DFT results

Formula, System, Functional, Remark, Result
gaseous Rh(NH3), name: amminerhodium, B2GP-PLYP-D3(BJ)//ωB97X-D3(BJ), not checked against measurements, vertical IE 6.03 eV; adiabatic ionization energy 6.05 eV
gaseous IrO2Br2, name: dibromodioxoiridium, r2SCAN-D4//ωB97X-D3(BJ), not checked against measurements; the double hybrid and the other functionals disagree, vertical IE 9.32 eV
gaseous RuCl(CO)4, name: tetracarbonylchlororuthenium, r2SCAN-D4//ωB97X-D3(BJ), not checked against measurements, vertical IE 8.00 eV; adiabatic ionization energy 7.75 eV; E(neutral) − E(anion) with both at the neutral equilibrium geometry 2.22 eV; adiabatic electron affinity Eea 2.89 eV; anion vertical detachment energy 3.76 eV
gaseous GeEtCl3, name: trichloro(ethyl)germane, PBE0-D3(BJ)//ωB97X-D3(BJ), not checked against measurements, vertical IE 10.68 eV; adiabatic ionization energy 9.97 eV; adiabatic electron affinity Eea 1.28 eV; anion vertical detachment energy 3.05 eV